Calculated properties

crystal & space group & case & method & result & observed \\
\hline
ordered AlP0.5As0.5 & P-4m2, No. 115 & +5.4% shear strain between [100] and [001] & GFN1-xTB (tight binding) & softest optical mode frequency at q = 0 (negative if unstable) 85.75 1/cm & - \\
MgZnPI & P3m1, No. 156 & - & PBEsol & softest optical mode frequency at q = 0 (negative if unstable) 59.04 1/cm & - \\
Li3Os3PdO8 & R-3m, No. 166 & - & PET-OMat-S (machine-learned potential) & softest optical mode frequency at q = 0 (negative if unstable) -136.8 1/cm & - \\
PbCaTi2O6 & Cmcm, No. 63 & - & MACE-MPA-0 (machine-learned potential) & softest optical mode frequency at q = 0 (negative if unstable) -169.5 1/cm & - \\
BaCaTi2O6 & Pmm2 & on the lattice of BaSrTi2O6 & PBEsol & softest optical mode frequency at q = 0 (negative if unstable) -69.61 1/cm; average high-frequency dielectric constant 5.973; mean long-wavelength refractive index 2.444 & - \\
PbSiGe2 & P-4m2, No. 115 & - & PBEsol & softest optical mode frequency at q = 0 (negative if unstable) 49.81 1/cm & - \\
NaCl-type cesium iodide & - & +1.5% biaxial strain in the (001) plane & PBE & softest optical mode frequency at q = 0 (negative if unstable) 47.41 1/cm & - \\
LaCuZr2O6 & P4/mmm, No. 123 & - & CHGNet 0.3.0 (machine-learned potential) & softest optical mode frequency at q = 0 (negative if unstable) -137.8 1/cm & - \\
In2TeS & Ima2 & - & PET-OMat-S (machine-learned potential) & softest optical mode frequency at q = 0 (negative if unstable) -32.85 1/cm & - \\
GaAl2Sb3 & Imm2, No. 44 & +1.5% uniaxial strain along [010] & PBEsol & softest optical mode frequency at q = 0 (negative if unstable) 58.21 1/cm & - \\
ScInGaN3 & Imm2, No. 44 & - & optB88-vdW & softest optical mode frequency at q = 0 (negative if unstable) 109.2 1/cm & - \\
fluorite-type cobalt disilicide & Fm-3m, No. 225 & +1% biaxial strain in the (001) plane & GFN1-xTB (tight binding) & softest optical mode frequency at q = 0 (negative if unstable) 290.9 1/cm & - \\
GeSb2S4 & I-4m2, No. 119 & - & PBE & softest optical mode frequency at q = 0 (negative if unstable) -168.8 1/cm & - \\
Sr2PdO3 & Immm, No. 71 & +1% uniaxial strain along [001] & PET-OMat-S+D3(BJ) (machine-learned potential) & softest optical mode frequency at q = 0 (negative if unstable) -137.7 1/cm & - \\
Mg2TiSiO6 & R3, No. 146 & at 6 GPa & PBE & softest optical mode frequency at q = 0 (negative if unstable) 244.8 1/cm; average high-frequency dielectric constant 4.035; mean long-wavelength refractive index 2.009; birefringence n_∥ − n_⊥ relative to the optic axis -0.197 & - \\
magnesium sulphide & P3m1, No. 156 & +2% biaxial strain in the (0001) plane & PBE & softest optical mode frequency at q = 0 (negative if unstable) 37.50 1/cm; average high-frequency dielectric constant 4.045; mean long-wavelength refractive index 2.011; birefringence n_∥ − n_⊥ relative to the optic axis -0.002 & unstrained MgS (B1, Fm-3m): refractive index = 2.271 (at 589 nm); unstrained MgS (rock-salt, Fm-3m): electronic permittivity = 5.11 \\
MgAgAs-type TiPtGe & - & - & r2SCAN & softest optical mode frequency at q = 0 (negative if unstable) 197.0 1/cm & - \\
ZrSiC2 & R3m, No. 160 & - & PBE & softest optical mode frequency at q = 0 (negative if unstable) 138.0 1/cm & - \\
rosiaite-type strontium metaantimonate & - & - & PBEsol & softest optical mode frequency at q = 0 (negative if unstable) 125.1 1/cm; average high-frequency dielectric constant 3.480; mean long-wavelength refractive index 1.865; birefringence n_∥ − n_⊥ relative to the optic axis -0.180 & - \\
CdZnS2 & P3m1 & - & PBEsol & softest optical mode frequency at q = 0 (negative if unstable) 56.55 1/cm; average high-frequency dielectric constant 6.180; mean long-wavelength refractive index 2.486 & - \\
CaGa2As2 & R-3m, No. 166 & +2% uniaxial strain along [11-20], other dimensions held & PBE & softest optical mode frequency at q = 0 (negative if unstable) 68.59 1/cm & - \\
SnSi2O6 & C2, No. 5 & -3% uniaxial strain along [100] & rigid-ion Morse (force field) & softest optical mode frequency at q = 0 (negative if unstable) 122.6 1/cm & - \\
MnCoNi6 & P4/mmm & - & PET-OMat-S (machine-learned potential) & softest optical mode frequency at q = 0 (negative if unstable) 152.1 1/cm & - \\
PdAu & R-3m & - & PBEsol & softest optical mode frequency at q = 0 (negative if unstable) 85.18 1/cm & - \\